Calculated properties

| compound | space group | system | method | result |
|---|---|---|---|---|
| Sc2CoSi2 | C2/m | - | r2SCAN | V/N 16 Å³ per atom |
| thallium antimony telluride (TlSbTe2) | R-3m | (10-17)-oriented surface | r2SCAN | non-dissociative H2O adsorption energy with the r2SCAN functional -0.30 eV |